{"formula": "zinc-blende InP", "case": "P–H defect pair (P_In–H_i), charge +1, C3v symmetry, local vibrational mode: the 3rd highest of 9 found about its light atoms, 2-fold degenerate", "xc": "RPBE at r2SCAN's lattice", "remark": "further local modes may be missing", "harmonic wavenumber (64-site cell, one k-point) [cm-1]": 382}
{"formula": "interstitial Ca in amorphous TiO2", "case": "charge +2, mean over cells", "xc": "DD-PBE0 on r2SCAN geometries", "remark": "not checked against measurements; a learned potential made the glass; a lower path may be missing", "barrier to migrate 10 Å from its lowest site [eV]": 2.86}
{"formula": "HfZrO4", "sg": "Pc", "case": "Ga on Hf's site next to Ga on Hf's site, polar orthorhombic phase, Hf and Zr in alternate (001) planes, charge -2, atom: O with 1 Ga at 1.92 Å and 2 Zr at 2.02 to 2.16 Å, 1.9 Å from the defect", "xc": "r2SCAN", "Bader charge of O (ground state) [e]": -1.28, "change in the Bader charge of O (from the perfect crystal) [e]": 0.07}
{"formula": "amorphous mixed oxide of indium, gallium and zinc in the atomic proportions 3:2:1", "case": "O atom (bonded to 2 In, 1 Ga and 1 Zn; 2.47 Å from the defect) at interstitial H (charge +1; as a hydroxyl; nearest metals Ga at 2.4 Å, Ga at 2.6 Å, Ga at 2.6 Å, In at 2.6 Å and In at 2.9 Å)", "xc": "LAK on r2SCAN geometries", "remark": "such values missed their lab check; a learned potential made the glass", "quadrupole coupling C_Q of ¹⁷O [MHz]": 2.67}
{"formula": "Ga7AlAs8", "sg": "F-43m", "case": "Bi on Ga's site, an ordered alloy, on the 4a site with 4 As neighbours at a mean 2.46 Å", "xc": "DD-RSH-CAM", "zero phonon line (hole capture at charge 0) [eV]": 0.93}
{"formula": "a-SiO2 (4.1 OH/nm²)", "case": "band of the Si-O stretch of OH bonded to Si (mixed with the motion of the slab's own bonds; the lower in wavenumber of 2 such; 4 modes per cell) at the reacting site before the step O-H* + SiMe3(NEt2) → O-SiMe2(NEt2)* + CH4, 1.5 nm² cell", "xc": "PBEsol", "remark": "not checked against measurements; one small patch, and a learned potential made the glass; rough, from few k-points", "infrared intensity (per cell, summed over both in-plane directions) [km/mol]": 580}
{"formula": "Nb4N3", "sg": "I4/mmm", "case": "Si on N's site, the lowest of the inequivalent sites", "xc": "r2SCAN", "Bader charge of Si [e]": -1.16, "magnetic moment of Si [μB]": 0, "relaxation volume [Å³]": 12.5, "shortest Si-Nb distance [Å]": 2.38}
{"formula": "bare W(110) surface", "case": "C atom (in C5H5Co; bonded to H, 2 C and Co; one of 5 alike) of the adsorbed product of the step Co(C5H5)(CO)* → Co(C5H5)* + CO* (earlier: CoCp(CO)2 dissociates at its bond to CO), coverage 0.88 per nm²", "xc": "PBEsol ΔSCF on r2SCAN+rVV10 geometries", "remark": "not checked against measurements; the product may have lower forms", "core-level C 1s binding-energy shift (relative to C bonded to H, 2 C and Co in gaseous CoCp(CO)2, after adding the adsorbate-free surface's work function) [eV]": -1.81}
{"formula": "amorphous mixed oxide of indium, gallium and zinc in the atomic proportions 4:1:1", "case": "O atom (bonded to 3 In and 1 Zn; 2.65 Å from the defect) at interstitial H (charge +1; as a hydroxyl; nearest metals In at 2.7 Å, Zn at 2.7 Å, Zn at 2.8 Å, In at 2.8 Å and In at 2.9 Å)", "xc": "r2SCAN", "remark": "such values missed their lab check; a learned potential made the glass", "quadrupole coupling C_Q of ¹⁷O [MHz]": 3.32, "field-gradient asymmetry η": 0.48}
{"formula": "amorphous mixed oxide of indium, gallium and zinc in the atomic proportions 2:1:3", "case": "O atom (bonded to 2 In and 2 Zn at 1.96 to 2.37 Å), defect-free, quenched sample 3", "xc": "r2SCAN with semicore states", "remark": "such values missed their lab check; a learned potential made the glass", "quadrupole coupling C_Q of ¹⁷O [MHz]": 2.49}
{"formula": "Ge(100)-(2×1), with one H on each dimer atom, after replacing 3.1 H per nm² by Br", "case": "removal of one surface atom as GeBr2(g), 1.28 nm² cell", "xc": "r2SCAN+rVV10", "remark": "not checked against measurements; an upper bound", "removal energy (at the easiest site found, with any ligands taken from the surface) [eV]": 4.21}
{"formula": "(0001)-oriented α-Al2O3 with a hydroxylated surface (15.3 bridging OH sites/nm²)", "case": "band of the antisymmetric C-H stretch of CH3 bonded to C (4 modes per cell) at the reacting site after the step Ru(dmbd)(CO)3 → Ru(dmbd)(CO)2* + CO (dmbd = 2,3-dimethylbutadiene), 1.4 nm² cell", "xc": "r2SCAN+rVV10", "remark": "such values missed their lab check in r2SCAN+rVV10; the product may have lower forms", "harmonic wavenumber (intensity-weighted mean) [cm-1]": 3121, "anharmonic wavenumber (Morse estimate) [cm-1]": 2994, "harmonic wavenumber with D in place of H [cm-1]": 2311}
{"formula": "a single Al adatom on monolayer 1T-SnS2", "xc": "PBEsol", "remark": "the same calculation in r2SCAN+rVV10 missed its lab check on barriers", "hopping diffusion barrier in the easiest direction [eV]": 1.245}
{"formula": "Ga vacancy-2H complex in the near-interface region of Al2SiO5 on GaN(0001)", "case": "3.5 Å into the GaN from interface 1, the Ga face, (0001), of GaN against Al2SiO5", "xc": "HSE06", "remark": "one site in one model; the defect moves or rebonds away from this site; includes a wider rearrangement of the stack; an unsure charge correction; not checked against measurements", "binding energy (positive if bound) relative to 2 separate atoms of interstitial H 5.1 Å into the GaN (Fermi level at the VBM of GaN) [eV]": 1.78}
{"formula": "Ni1 Si2", "sg": "Fm-3m", "case": "substitutional Cd impurity at the Si site", "xc": "RPBE on r2SCAN geometries", "remark": "not checked against measurements", "solution energy (against bulk Cd and bulk Si) [eV]": 0.82}
{"formula": "inward diffusion of O at the Ru(0001) surface", "case": "the most weakly bound atom of an adsorbed layer of 15.7 O atoms/nm² (9 per cell), with the others left on the surface, from its most stable site up to 2.15 Å deep to that 2.15 to 4.3 Å deep", "xc": "BEEF-vdW on rescaled rev-vdW-DF2 geometries", "remark": "not checked against measurements", "overall barrier (without zero-point energy) [eV]": 1.55}